r2SCAN+rVV10 predicts that C20H28CuNa2O26 in C2/m has a density of states effective mass for electrons of 12 m₀, a conduction-band effective DOS at 300 K of 1.1e+21 per cm³, an energy offset of the next same-spin conduction band of 0.30 eV, a spin splitting between the conduction band edges of 0.31 eV, a hole density-of-states effective mass of 13 m₀ and an effective density of states at the valence band edge at 300 K of 1.2e+21 per cm³.

DFT-r2SCAN gives Cs2Au2ZrTe4 in C222 a r2SCAN gap without SOC of 1.50 eV.